Computed values

When a Zn atom (bonded to 4 O; 3.15 Å from the defect) at interstitial H (charge -1; as a hydroxyl; nearest metals Ga at 2.4 Å, Zn at 2.5 Å, Zn at 2.6 Å, In at 2.7 Å and In at 2.8 Å) in amorphous InGaZnO4 (cooled at 3 K/ps) is calculated with LAK on r²SCAN geometries (remark: such values missed their lab check; a learned potential made the glass; metals trap two of the electrons, and in HSE06 such forms are almost never as stable as charge +1; includes a lasting rearrangement of the glass), the ⁶⁷Zn quadrupole coupling constant (C_Q) is -21.5 MHz.